Simulation summary

PET-MAD-S 1.6 (machine-learned potential) predicts that Bi2ScIn3N6 (C2) has a heat of formation of 0.00 eV atom⁻¹.
MACE-MPA-0 (machine-learned potential) predicts that AlLaO3 (P-3m1) has a heat of formation of -2.85 eV atom⁻¹. In the lab, AlLaO3 (perovskite, R-3c) shows a formation enthalpy of -1801.6 kJ/mol (298 K).
GGA-PBE predicts that Ga2BP3 (Cc) (remark: doubtful: it includes the strain energy of another functional's geometry) has a heat of formation of -0.29 eV atom⁻¹.
GGA-PBE predicts that PrNiSn3 (Cmcm) has a heat of formation of -0.39 eV atom⁻¹.
PBE+D3(BJ) predicts that In6SbAs5 (P3m1) has a heat of formation of -0.13 eV atom⁻¹.
SevenNet-l3i5 (machine-learned potential) predicts that TlPd2Li (I4/mmm) has a heat of formation of -0.40 eV atom⁻¹.
revTPSS gives NaCl-type SnSb a heat of formation of -0.05 eV atom⁻¹.
DFT-LDA gives Ga3CuCo (P3m1) (remark: doubtful: it includes the strain energy of another functional's geometry) a heat of formation of -0.26 eV atom⁻¹.
MACE-MPA-0 (machine-learned potential) predicts that ZnPbTe2 (P-6m2) (remark: doubtful: it includes the strain energy of another functional's geometry) has a heat of formation of -0.27 eV atom⁻¹.
DFT-LDA predicts that Al4PAs2Sb (Amm2) has a heat of formation of -0.38 eV atom⁻¹.
r2SCAN+SOC gives B2 RuAl (Pm-3m) a heat of formation of -0.72 eV atom⁻¹. Measurements on RuAl (Pm-3m) find a formation enthalpy of -120 kJ/mol, or -0.64 eV/atom.
GGA-PBEsol predicts that GaAlIn2O6 (Imm2) has a heat of formation of -2.01 eV atom⁻¹.